Simulation summary

formula  symmetry  case  theory  largest local spin magnetic moment μ$_{spin}$ [Bohr magnetons]
C$_{12}$H$_{14}$MnN$_{4}$O$_{14}$  P$\bar{1}$, no. 2  at 0.5 GPa  r2SCAN+rVV10  4.010